{"compound": "BiGaO3", "space_group": "Pmc21", "method": "r2SCAN", "energy above hull [meV/atom]": 42, "cohesive energy [eV/atom]": 4.39, "density [g/cm³]": 8.44, "formation energy with spin-orbit coupling [eV/atom]": -1.567}
{"compound": "Sc₂SbN", "space_group": "P4/nmm", "method": "r2SCAN", "states at the Fermi level [per eV per atom]": 0.099}
{"compound": "Sn₃MgSr₃", "space_group": "C2/m", "method": "r2SCAN", "shear modulus [GPa]": 26.3, "Young's modulus [GPa]": 63.8, "Poisson ratio": 0.21, "density [g/cm³]": 4.66, "hydrostatic bulk modulus [GPa]": 36.6, "universal anisotropy index": 0.17}
{"compound": "Ru₆Sc₅Sb", "space_group": "Immm", "system": "121Sb Mössbauer resonance", "method": "r2SCAN", "isomer shift against InSb (Sb) [mm/s]": 3.43, "quadrupole coupling (Sb) [mm/s]": 0.80, "field gradient Vzz (Sb) [×10²¹ V/m²]": -1.83, "field gradient's asymmetry (Sb)": 0.17}